DFT results

We ran HSE06//r2SCAN+rVV10 on anatase TiO₂(001) with 5.5 HCl per nm² adsorbed on the clean surface (1.28 nm² cell) (remark: a rebuilt layer, which a real surface needn't reach; the starting surface has a lower form) and found that its highest occupied level of the slab's upper half (relative to vacuum) is -8.61 eV and its lowest unoccupied level of the slab's upper half (relative to vacuum) is -4.95 eV. We ran HSE06//r2SCAN+rVV10 on fluorinated bixbyite Y2O3(111), with 3.1 bridging F per nm² (1.94 nm² cell) and found that its highest occupied level of the slab's upper half (relative to vacuum) is -6.72 eV and its lowest unoccupied level of the slab's upper half (relative to vacuum) is -1.59 eV. We ran HSE06//r2SCAN+rVV10 on 4H polytype SiC(11-20), adsorbed O coverage 3.7 nm⁻² on the initially clean surface (1.07 nm² cell) (remark: a lower structure may exist; a rebuilt layer, which a real surface needn't reach; r2SCAN+rVV10 missed its lab check on level shifts) and found that its highest occupied level of the slab's upper half (relative to vacuum) is -6.09 eV and its lowest unoccupied level of the slab's upper half (relative to vacuum) is -3.86 eV. We ran r2SCAN+rVV10 on mixed H/I-terminated Si(110), made from the one-H-per-top-Si-atom surface by replacing 4.8 H per nm² with I (1.25 nm² cell) (remark: this method missed its lab check on level shifts) and found that its highest occupied level of the slab's upper half (relative to vacuum) is -5.19 eV and its lowest unoccupied level of the slab's upper half (relative to vacuum) is -4.15 eV. We ran r2SCAN+rVV10 on β-Si₃N₄(0001) with 6.0 OH and 6.0 NH per nm², after Br-for-OH exchange at 0.7 per nm² (1.50 nm² cell) (remark: the starting surface has a lower form) and found that its highest occupied level of the slab's upper half (relative to vacuum) is -6.73 eV and its lowest unoccupied level of the slab's upper half (relative to vacuum) is -1.42 eV. We ran r2SCAN+rVV10 on initially bare tetragonal SrTiO3(001), TiO2-ended, after replacing 7.4 O per nm² by 2 F each (1.21 nm² cell) (remark: a rebuilt layer, which a real surface needn't reach; the slab may be too thin) and found that its highest occupied level of the slab's upper half (relative to vacuum) is -7.01 eV and its lowest unoccupied level of the slab's upper half (relative to vacuum) is -4.11 eV. We ran r2SCAN+rVV10 on GaN(10-10) whose top Ga and N atoms carry one NH₂ and one H respectively, after adsorbing 1.0 HF per nm² (0.99 nm² cell) and found that its highest occupied level of the slab's upper half (relative to vacuum) is -5.61 eV and its lowest unoccupied level of the slab's upper half (relative to vacuum) is -2.76 eV. We ran r2SCAN+rVV10 on Ge(100)-(2×1):H (one H on each dimer atom) after adsorbing 4.7 HCl per nm² (1.28 nm² cell) (remark: a rebuilt layer, which a real surface needn't reach; this method missed its lab check on level shifts) and found that its highest occupied level of the slab's upper half (relative to vacuum) is -5.98 eV and its lowest unoccupied level of the slab's upper half (relative to vacuum) is -4.38 eV. We ran r2SCAN+rVV10 on diamond(100)-(2×1), with one H on each dimer atom, after adsorbing 1.0 HF per nm² (1.01 nm² cell) (remark: a rebuilt layer, which a real surface needn't reach; this method missed its lab check on level shifts) and found that its highest occupied level of the slab's upper half (relative to vacuum) is -4.65 eV and its lowest unoccupied level of the slab's upper half (relative to vacuum) is -0.45 eV. When a rearranged form of bare monoclinic ZrO2(001), after replacing 5.6 O per nm² by S (1.07 nm² cell) is calculated with r2SCAN+rVV10 (remark: a rebuilt layer, which a real surface needn't reach), the highest occupied level of the slab's upper half (relative to vacuum) is -7.14 eV and the lowest unoccupied level of the slab's upper half (relative to vacuum) is -4.72 eV. We ran HSE06//r2SCAN+rVV10 on initially clean rutile SnO₂(110) with 2.3 O atoms per nm² each replaced by 2 Br atoms (1.29 nm² cell) (remark: sensitive to the slab's thickness) and found that its highest occupied level of the slab's upper half (relative to vacuum) is -7.87 eV and its lowest unoccupied level of the slab's upper half (relative to vacuum) is -5.50 eV. We ran r2SCAN+rVV10 on hydroxylated α-Al2O3(1-102), with 4.1 terminal OH and 4.1 bridging OH per nm², after adsorbing 1.6 HCl per nm² (1.22 nm² cell) (remark: the starting surface has a lower form) and found that its highest occupied level of the slab's upper half (relative to vacuum) is -6.85 eV and its lowest unoccupied level of the slab's upper half (relative to vacuum) is -1.44 eV. We ran r2SCAN+rVV10 on initially bare rutile GeO2(110), after replacing 3.7 O per nm² by 2 Cl each (1.07 nm² cell) (remark: sensitive to the slab's thickness) and found that its highest occupied level of the slab's upper half (relative to vacuum) is -7.65 eV and its lowest unoccupied level of the slab's upper half (relative to vacuum) is -5.17 eV.